First-principles data

crystal; space group; case; functional; remark; result
α-Al2O3; R-3c; C on Al's site next to a vacancy of Al, in its lowest form at each charge; DD-r2SCAN; not checked against measurements; "minimum eigenvalue of the elastic dipole tensor P(q = -2), electron chemical potential at the VBM (positive for a defect that expands the host) 8.5 eV; intermediate principal double-force moment of the defect (elastic dipole, positive = expansive), charge -2, Fermi level at the top of the valence band 10.7 eV; largest elastic dipole eigenvalue at charge -2, Fermi energy at the valence-band maximum (positive if the lattice expands) 10.7 eV"
GaN; -; complex of Be on the Ga site and As on the N site, in its lowest form at each charge; DD-r2SCAN; not checked against measurements; "minimum eigenvalue of the elastic dipole tensor P(q = +1), electron chemical potential at the VBM (positive for a defect that expands the host) -0.4 eV; intermediate principal double-force moment of the defect (elastic dipole, positive = expansive), charge +1, Fermi level at the top of the valence band 14.8 eV; largest elastic dipole eigenvalue at charge +1, Fermi energy at the valence-band maximum (positive if the lattice expands) 20.1 eV"
diamond cubic Si; Fd-3m; Au on Si's site next to a vacancy of Si, in its lowest form at each charge; DD-r2SCAN; -; "minimum eigenvalue of the elastic dipole tensor P(q = -1), electron chemical potential at the VBM (positive for a defect that expands the host) -32.0 eV; intermediate principal double-force moment of the defect (elastic dipole, positive = expansive), charge -1, Fermi level at the top of the valence band -13.7 eV; largest elastic dipole eigenvalue at charge -1, Fermi energy at the valence-band maximum (positive if the lattice expands) -13.7 eV"
4H-SiC; P63mc; Be on Si's site next to O on C's site, in its lowest form at each charge; DD-r2SCAN; not checked against measurements; "algebraically smallest eigenvalue of Pij, the elastic dipole tensor, in the 0 charge state (positive if the crystal expands) -7.5 eV; P2 (q = 0), elastic dipole tensor eigenvalue with P1 ≤ P2 ≤ P3 (positive for expansion) -6.4 eV; largest principal value of the elastic dipole tensor in charge state 0 (positive for lattice expansion) 2.1 eV"